Computed values

Crystal & Space group & System & Method & Result & lab value \\
\hline
MgCdZn2O4 & Pm & +1% biaxial strain in the (010) plane & GGA-PBEsol & min. optical phonon freq. at Γ (imag. as negative) 66.25 1/cm & - \\
Cl$_2$FHKV & Pmmm & - & SevenNet-0 (machine-learned potential) & min. optical phonon freq. at Γ (imag. as negative) 42.12 1/cm & - \\
ideal beta-cristobalite silicon dioxide & - & - & GGA-PBEsol & min. optical phonon freq. at Γ (imag. as negative) -85.85 1/cm; mean clamped-ion dielectric constant 2.082; long-wavelength refractive index n$_∞$ averaged over polarisation directions 1.443; Δn (n$_e$ − n$_o$) 0.000 & refractive index 1.479 (high cristobalite (cubic), at 589 nm); SiO2 (amorphous): electronic permittivity 2.13 (293 K, square of refractive index); SiO2 (phase not stated): size of the birefringence 0.009 \\
GaIrLiNi & F$\bar{4}$3m & - & PET-OMat-S (machine-learned potential) & min. optical phonon freq. at Γ (imag. as negative) 166.3 1/cm & - \\
GeNbRu & P$\bar{6}$m2 & - & GGA-PBEsol & min. optical phonon freq. at Γ (imag. as negative) 116.3 1/cm & - \\
Cl$_6$Fr$_2$Te & Fm$\bar{3}$m & - & GGA-PBEsol & min. optical phonon freq. at Γ (imag. as negative) 35.57 1/cm; mean clamped-ion dielectric constant 3.405; energy at which optical absorption first reaches 10 per micrometre 2.917 eV; reflectance R at λ = 589 nm 15.49 %; index of refraction at 589 nm 2.298; k (589 nm) 0.000 & - \\
As$_4$In$_7$PSb$_2$ & R3m & - & PET-MAD-S 1.6 (machine-learned potential) & min. optical phonon freq. at Γ (imag. as negative) 22.98 1/cm & - \\
CuHfMgO$_4$ & Imma & - & MACE-MPA-0 (machine-learned potential) & min. optical phonon freq. at Γ (imag. as negative) 59.90 1/cm & - \\
O$_3$SnZr & P4mm & - & GGA-PBEsol & min. optical phonon freq. at Γ (imag. as negative) -119.9 1/cm & - \\
Ni3Ge4 & R-3m & - & SevenNet-l3i5 (machine-learned potential) & min. optical phonon freq. at Γ (imag. as negative) 84.30 1/cm & - \\
CrHf$_3$N$_6$Zr$_2$ & P2/m & - & PET-OMat-S (machine-learned potential) & min. optical phonon freq. at Γ (imag. as negative) 76.82 1/cm & - \\
AuInSe2 & R-3m & - & rev-vdW-DF2 & min. optical phonon freq. at Γ (imag. as negative) 41.05 1/cm & - \\
C$_2$PbSiTi$_4$ & P$\bar{6}$m2 & - & GGA-PBEsol & min. optical phonon freq. at Γ (imag. as negative) 62.58 1/cm & - \\
AgBa$_2$CoN & P4/mmm & - & PET-OMat-S (machine-learned potential) & min. optical phonon freq. at Γ (imag. as negative) 47.96 1/cm & - \\
O$_6$PbPdPt$_2$ & Cmmm & - & GGA-PBEsol & min. optical phonon freq. at Γ (imag. as negative) 75.80 1/cm & - \\
CoAgSn6 & R-3 & - & GGA-PBEsol & min. optical phonon freq. at Γ (imag. as negative) 31.66 1/cm & - \\
LaSr$_5$ & P4/mmm & - & WC & min. optical phonon freq. at Γ (imag. as negative) 40.12 1/cm & - \\
Ba$_2$CuPt & P2$_1$/m & - & HSE06 & min. optical phonon freq. at Γ (imag. as negative) 35.52 1/cm & - \\
C4H14Br2CoN2O6 & P21/c & - & r²SCAN & min. optical phonon freq. at Γ (imag. as negative) 41.30 1/cm & - \\
InGaAlP3 & P3m1 & - & GFN1-xTB (tight binding) & min. optical phonon freq. at Γ (imag. as negative) 50.10 1/cm & - \\
AlAs$_2$Ga$_2$P & P3m1 & - & GGA-PBEsol & min. optical phonon freq. at Γ (imag. as negative) 39.16 1/cm & - \\
BGaP$_2$ & R3m & - & GGA-PBEsol & min. optical phonon freq. at Γ (imag. as negative) 70.52 1/cm & - \\
CGaMo$_2$ & R$\bar{3}$m & - & HSE06 & min. optical phonon freq. at Γ (imag. as negative) 92.29 1/cm & - \\
Ta4Mn & I4/m & - & HISS & min. optical phonon freq. at Γ (imag. as negative) 123.7 1/cm & - \\